DFT results

wurtzite AlN (P63mc), S on N's site next to Si on Al's site, charge 0, atom: Al with 3 N at 1.85 to 1.86 Å and 1 S at 2.24 Å, 2.2 Å from the defect by r2SCAN ΔSCF (remark: such values missed their lab check, which had only other elements) → Al 2p core-electron binding energy shift (ΔCEBE) relative to the pristine lattice 0.20 eV, Al 2p initial-state CLS vs. defect-free bulk 0.30 eV, core-hole screening component of the aluminum 2p XPS chemical shift vs. the defect-free crystal -0.10 eV